Computed values

HSE gives an interstitial C defect in the near-interface region of a SiO$_{2}$/4H-SiC(11$\bar{2}$0) stack (0.9 Å deep in a-SiO$_{2}$ from interface 1, coordination 1 C + 2 Si (q = +2), 1 C + 2 Si (q = -2)) (remark: one site in one model; shallow levels aren't counted; includes a wider rearrangement of the stack; the defect moves or rebonds away from this site; its depth differs with its charge) a lowest-formation-energy charge state with the Fermi level at the valence band edge of 4H-SiC of 2 e and a most stable charge state when E$_{F}$ lies at the CBM of 4H-SiC of -2 e.